DFT results

Formula  Symmetry  Functional  Cell volume per atom [Å³/atom]
AgHgBiF6  P3  GGA-PBEsol  13.5